Calculated properties

[MACE-MPA-0 (machine-learned potential)] Pb4SeS2Te (space group Cmmm) (remark: doubtful: the cell and its end members may not have kept one structure): mixing enthalpy with respect to Cmmm Pb4Se3Te and Cmmm Pb4S3Te = 15.37 meV atom⁻¹